## SrPbCdO2Cl2 [Cm], I substituting for Cl (next to 2 Cd and 2 Sr), 1 in 8
r²SCAN+rVV10 results
substitution energy: 1.11 eV

## NbGaF6 [R-3], V substituting for Nb, 1 in 4
DD-PBE0 results
remark: doubtful
calculated maximum gap around the Fermi energy: 4.383 eV

## Rh$_{4}$SiP [#166], C$_{P}$, 1 of 4 replaced
DFT-LDA results
remark: doubtful: it includes the strain energy of another functional's geometry
substitution energy: 4.14 eV

## V$_{3}$Ru$_{2}$Fe$_{2}$ [#166]
r²SCAN+rVV10 results
remark: doubtful
magnetic moment: 0.48 Bohr magnetons per atom

## CaCd$_{2}$ [#194]
vdW-DF3-opt2 results
mean density of states in a window of roughly ±0.4 eV centred on E$_{F}$: 0.479 states/eV per atom

## InGa$_{3}$Se$_{4}$, nanosheet
SCAN results
remark: doubtful
IP: 6.12 eV

## SrCa$_{4}$Au$_{2}$(100) surface [#11], 7.6 Å thick layer
AM05 results
remark: doubtful: it includes the strain energy of another functional's geometry
surface energy: 0.78 J m⁻²

## Ta$_{3}$V$_{2}$CN$_{4}$ [#187], Ti$_{Ta}$ (site 1 of 2), 1 of 12 replaced
BEEF-vdW results
mean density of states in a window of roughly ±0.4 eV centred on E$_{F}$: 0.468 states/eV per atom